| Compound | Space group | Case | Theory | Remark | Result | measured |
|---|---|---|---|---|---|---|
| Y2In2Se5S | Cm, No. 8 | -1.5% uniaxial strain parallel to [001] | r2SCAN+D3(BJ) | - | cell volume per atom 28 Å³ per atom | - |
| NaLuSe2 | R-3m, No. 166 | - | mBEEF | - | cell volume per atom 24 Å³ per atom | - |
| SrPbBr2Cl2 | P-4m2, No. 115 | - | PBEsol | doubtful | directionally averaged hole effective mass (harmonic mean) 1.248 mₑ | - |
| ZrMoWO8 | P3m1, No. 156 | - | r2SCAN+D3(BJ) | doubtful: two programs disagree under rVV10 | cell volume per atom 16 Å³ per atom | - |
| B1 magnesium selenide | - | -2.25% uniaxial strain parallel to [111] | PBE0-1/3 | - | theoretical lowest direct band-gap energy E_dir 4.704 eV | unstrained MgSe (zinc blende, F-43m): band gap 4.05 eV (300 K) |
| Mg6TaNbN6 | Amm2 | - | PET-OMat-S (machine-learned potential) | - | GH 46.69 GPa; E_VRH 121.9 GPa; ω_max(Γ) of the simulation cell 807.9 cm-1; ΔE_mix vs. Cmcm Mg3TaN3 and Cmcm Mg3NbN3 0.075 meV per atom; ν_VRH 0.305; vL (polycrystal) 6.079 km/s | - |
| Lu2PbI2 | R-3m, No. 166 | - | BEEF-vdW | - | cell volume per atom 37 Å³ per atom | - |
| Cs2Pb2I2Cl3Br | Amm2, No. 38 | applied [100]–[001] shear of +3.6% | LDA | without LO-TO splitting | highest phonon wavenumber at q = 0 (without LO–TO splitting) 226 cm-1 | - |
| SrLaAuS3 | Cmcm | - | PBEsol | - | directionally averaged hole effective mass (harmonic mean) 0.530 mₑ | - |
| ordered Sn0.5Ge0.5Te2 | P-42c, No. 112 | - | HSE06 | doubtful: it includes the strain energy of another functional's geometry | formation energy -0.1 eV per atom | - |
| MgAgAs-type ErPdSb | - | - | r²SCAN | - | minimum optical phonon frequency ω_min at the Γ point (imaginary modes negative) 135.8 cm-1 | - |
| Li2CaSi | F-43m, No. 216 | - | PET-OMat-S (machine-learned potential) | - | bulk modulus B 35 GPa | - |
| Sn2PbTe3 | P6322 | - | r2SCAN-L | doubtful: the cell and its end members may not have kept one structure | ΔE_mix vs. P63/mmc PbTe and P63/mmc SnTe 4.570 meV per atom | - |
| MgCd2S3 | P-3m1, No. 164 | - | PBEsol | - | cell volume per atom 19 Å³ per atom | - |
| Ga2AlBSb4 | P-42m, No. 111 | - | r²SCAN | - | Debye temperature from elastic wave velocities 308.3 K | - |
| Cs3Ga3Sb2AsH3 | R3, No. 146 | - | WC | - | ΔE_mix vs. P3m1 CsGaSbH and P3m1 CsGaAsH 0.353 meV per atom | - |
| MnGa | P213, No. 198 | 10 GPa | PBEsol | - | minimum optical phonon frequency ω_min at the Γ point (imaginary modes negative) 96.37 cm-1 | - |
| TiSi4C5 | I-4, No. 82 | - | PET-OMAD-S (machine-learned potential) | - | bulk modulus B 199 GPa | - |
| Ca3Sb2S4Te2 | R-3m, No. 166 | - | MACE-MPA-0+D3(BJ) (machine-learned potential) | without LO-TO splitting | highest phonon wavenumber at q = 0 (without LO–TO splitting) 297 cm-1 | - |
| ZnIn2SiO6 | R-3, No. 148 | - | PBEsol | - | orientationally averaged refractive index in the long-wavelength limit 2.179 | - |
| CdBe4S2Se3 | R3m | - | r²SCAN | - | density 4.126 g/cm^3; average nearest-neighbor distance ⟨dNN⟩ 2.191 Å; cell parameter a 3.691 Å; length of lattice vector c 46.00 Å; average distance from the Be site to its 4 nearest neighbors 2.225 Å | - |
| HfPdGe | P-6m2, No. 187 | - | PBEsol | - | formation energy -0.8 eV per atom | - |
| Ag3AlGa2Se6 | C2, No. 5 | - | PBEsol | - | bulk modulus B 61 GPa | - |
| CdZnSeTe | P3m1, No. 156 | biaxially strained by -3% in the (0001) plane | Stillinger-Weber (force field) | - | strain energy per atom 17.09 meV per atom; mean in-plane stress σ∥ (positive = tensile) -3.577 GPa | - |